Mg₂Ag₅Al [Pbam, No. 55] by DFT-r2SCAN -> width of hyperbolic range 0.00 eV, mean interband ε2 from 800 to 2500 nm 22
LaPt₄Bi [F4̄3m, No. 216] by DFT-r2SCAN -> absorption of a small sphere in water (400 to 700 nm) 11 μm²/μm³, absorption of a small sphere in water (700 to 1350 nm) 5.5 μm²/μm³